cubic Fe (space group Fm-3m)
functional: DFT (r2SCAN)
remark: doubtful
ν_H: 0.256
aggregate compressional wave velocity V_P: 7.743 km/s
transverse acoustic velocity v_T in polycrystalline form: 4.434 km/s
Debye temperature from elastic constants: 682.2 K
observed: Fe (Im-3m): Poisson's ratio = 0.28 (welded), longitudinal speed of sound = 5.9 km/s (isotropic material), transverse speed of sound = 3.25 km/s (298 K, isotropic average from elastic moduli); Fe (phase not stated): Debye temperature = 453 K (32 to 95 K, calorimetric, heat capacity Debye fit)

tetragonal CsRbCa2Sb2 (space group P4mm)
functional: DFT-PBEsol
remark: without LO-TO splitting
highest Γ-point phonon frequency: 195 cm⁻¹